Calculated properties

Crystal & Symmetry & Functional & me* [m_0] \\
\hline
Rb4Cl3Br & Pmmm, #47 & LDA & 0.33 \\